Simulation summary

Formula, Symmetry, Case, Theory, Remark, Result
NiCuSn6, "R-3, no. 148", "(11-20) face, 9.3 Å thick layer", DFT-LDA, doubtful, mean density of states in a window of roughly ±0.2 eV centred on E_F 0.371 states/eV per atom
Sc3Te4, "C2/m, no. 12", -, vdW-DF2, -, mean density of states in a window of roughly ±0.2 eV centred on E_F 0.551 states/eV per atom
ordered Ge0.4Si0.6C, "Imm2, no. 44", -, r²SCAN+rVV10, -, mean density of states in a window of roughly ±0.2 eV centred on E_F 0.130 states/eV per atom
TaAu, "P4/mmm, no. 123", "(110) face, 12.2 Å thick layer", HSE12s, -, mean density of states in a window of roughly ±0.2 eV centred on E_F 0.641 states/eV per atom
Ag2SbTe2Se, "Cmc2_1, no. 36", "(010) face, 10.8 Å thick layer", DFT-LDA, -, mean density of states in a window of roughly ±0.2 eV centred on E_F 0.258 states/eV per atom
Ca5Ag4Zn, -, "slab model of the (101) surface, ~7 Å slab cut parallel to {510} of the cubic parent structure, with Cu occupying the outermost Ag sites", N12, -, mean density of states in a window of roughly ±0.2 eV centred on E_F 0.645 states/eV per atom
Ti2MoAl, -, "slab model of the (110) surface, about 14 Å thick, with tantalum in place of the outermost titanium", LDA+SOC, -, mean density of states in a window of roughly ±0.2 eV centred on E_F 0.729 states/eV per atom
Ti3Pd4In2, P-3m1, "(10-10) surface, 7.7 Å film", MS-B86bl, -, mean density of states in a window of roughly ±0.2 eV centred on E_F 0.793 states/eV per atom; spin polarization around the Fermi energy 2.88 %; largest atomic spin magnetic moment 0.821 Bohr magnetons